Calculations on HoMn2O5 (Pbam) with r2SCAN+U shifted to the HSE06 gap yield a refractive index n_a at 589 nm of 2.25, a refractive index along the b axis at 589 nm of 2.39 and an index of refraction along c at a wavelength of 589 nm of 2.43.

With r2SCAN+U+rVV10 shifted to the HSE06 gap, we obtain for quadruple perovskite Bi2Cl12Cs4Mn a refractive index at 589 nm (E ⊥ c) of 1.93 and an index of refraction along c at a wavelength of 589 nm of 1.92.